Computed values

1. monoclinic HfO₂, P at the O position, O site, CN = 4 (Hf), d_avg = 2.20 Å, M = 1 μB (q = +4), 0 μB (q = +3): HSE06 hybrid DFT (remark: it has rearranged away from the named sites; one charge is never the lowest (negative U)) mass-weighted lattice relaxation ΔQ between the +4 and +3 charge states 2.51 amu^½ Å, ΔR_max between charge states +4 and +3 0.12 angstrom
2. 4H-SiC, interstitial Si, total magnetization (μB): 0 for q = +4, 1 for q = +3, metastable minimum for q = +3: HSE06 hybrid DFT (remark: one charge is never the lowest (negative U); an unsure charge correction) mass-weighted lattice relaxation ΔQ between the +4 and +3 charge states 0.62 amu^½ Å, ΔR_max between charge states +4 and +3 0.04 angstrom